chalcostibite copper antimony disulfide (Pnma, no. 62), -1.6% axial strain in the [010] direction
functional: HSE06 hybrid DFT
lowest zone-center optical phonon frequency (negative if imaginary): 34.56 cm⁻¹

HfZrCN (Pmm2, no. 25)
functional: PET-OMat-S (machine-learned potential)
lowest zone-center optical phonon frequency (negative if imaginary): 136.2 cm⁻¹

NaAg3HfS4 (P-43m)
functional: DFT (PBEsol)
lowest zone-center optical phonon frequency (negative if imaginary): 42.38 cm⁻¹
direction-averaged optical dielectric constant: 5.263
orientationally averaged refractive index in the long-wavelength limit: 2.294
birefringence Δn (ne − no): 0.000

CdZn3SeTe3 (R3m), at 2 GPa
functional: r2SCAN meta-GGA
lowest zone-center optical phonon frequency (negative if imaginary): 28.87 cm⁻¹
direction-averaged optical dielectric constant: 7.450
orientationally averaged refractive index in the long-wavelength limit: 2.729